Simulation summary

We ran PET-OMat-S (machine-learned potential) on Bi6Sb4SeS [C2/m] (remark: doubtful: the cell and its end members may not have kept one structure) and found that its enthalpy of mixing ΔH_mix from the Immm end members Bi3Sb2Se and Bi3Sb2S is -1.475 meV atom⁻¹.